Within PBEsol on HSE06 geometries, a Ge dangling bond (backed by three Ge) (charge -1; 1.1 Å into the Ge from the interface; nearest its centre are Ge at 0.0 Å, Ge at 2.5 Å and Ge at 2.6 Å) in a stack of GeO2-on-germanium system with (001) substrate orientation (remark: atoms' shifts narrowly missed their lab check; one small model of the interface) is found to have an initial-state Ge 2p core-level shift (CLS) in binding energy due to the defect for a single atom at 4.2 Å from its centre (higher in value of 2 inequivalent sites there) of -0.14 eV and a defect-induced O 1s BE shift in the initial-state approximation (one atom, 4.2 Å from the defect center) of -0.18 eV.